DFT results

With r²SCAN, we obtain for Ag4Al3 [Immm] a formation energy from the elements of -0.04 eV/atom.

Calculations on RbAg₃Cd₂ [Cmcm] with r²SCAN yield a bulk modulus B0 of 40 GPa.